{"compound": "La3Au8Ga3", "space_group": "C2/m", "method": "DFT-r2SCAN", "La 5d electron count per atom (filled states)": 2.2, "mean energy of the filled lanthanum 5d states measured from the Fermi level [eV]": -2.97, "La 4f electron count per atom (filled states)": 0.2, "mean energy of the filled lanthanum 4f states measured from the Fermi level [eV]": -2.40, "Au 5d electron count per atom (filled states)": 9.6, "mean energy of the filled gold 5d states measured from the Fermi level [eV]": -4.85}
{"compound": "Fe2VSi", "space_group": "Fm-3m", "method": "DFT-r2SCAN", "remark": "metallic, and in good metals electrons carry most of the heat", "B/G": 1.59, "longitudinal wave velocity [km/s]": 7.35, "transverse speed of sound [km/s]": 4.30, "average elastic wave velocity vm [km/s]": 4.77, "T_Debye [K]": 635, "minimum lattice thermal conductivity [W/mK]": 1.8}